First-principles data

## Cd3S2Se (space group P6_3mc)
r²SCAN results
ΔHf: -0.78 eV/atom

## alpha-quartz germanium dioxide, +0.75% strain applied along the [1-100] axis
PET-MAD-S 1.6 (machine-learned potential) results
strain-induced change in total energy: 0.120 meV per atom
uniaxial stress (tension positive): 0.361 GPa

## BaCO3 (barium carbonate) (space group R32)
MGGAC results
computed E_gap: 5.17 eV

## CaGe2S3 (space group I4/mmm)
PBEsol results
remark: doubtful
average high-frequency dielectric constant: 20.46
mean long-wavelength refractive index: 4.523

## FeGe2 (space group I4/mcm)
PBEsol results
remark: doubtful: the average over energy may be far from the value at the Fermi level itself, and can even change the other way
near-Fermi-level density of states (DOS, window half-width ≈ 0.2 eV): 0.489 states/eV per atom

## YPo (space group Fm-3m)
r²SCAN results
near-Fermi-level density of states (DOS, window half-width ≈ 0.2 eV): 0.649 states/eV per atom
Fermi velocity averaged over the Fermi surface: 7.198 10⁵ m/s

## CaV2O6 (calcium metavanadate) (space group P-31m)
RPA@r2SCAN results
ΔHf: -2.58 eV/atom
experimental value: CaV2O6 (C2/m): formation enthalpy = -2329.3 kJ/mol (single crystal, 298 K)

## Co5Ag3 (space group Pmm2)
EAM (force field) results
mean atomic volume: 13.6 Å³ per atom